Computed values

At the r2SCAN+rVV10 level, B2SeS2 (P21/m) shows an atomisation energy per atom of 4.63 eV per atom. According to DFT (r2SCAN), the Lu-Zr-Ga compound LuZr2Ga3 (Cmcm) has an atomisation energy per atom of 4.72 eV per atom and a DOS at E_F of 0.59 per eV per atom.